Calculated properties

crystal, theory, volume [Å³/atom]
tetragonal BaO₄W, SevenNet-0 (machine-learned potential), 17.6